Calculated properties

SiO<sub>2</sub>(101) (α-cristobalite, single SiOH: 4.9 nm⁻²), O atom (in C2H6InO3; bonded to C, O and In) of the adsorbed product of the step O-InMe2* + O3 → O-InMe(OOOMe)* (earlier: InMe3 binds at O-H and loses Me as CH4), θ = 0.61 nm⁻²
functional: HSE06 ΔSCF on r²SCAN+rVV10 geometries
remark: not checked against measurements; the product may have lower forms
O 1s binding energy shift relative to O bonded to O in gas-phase O<sub>3</sub>: -2.17 eV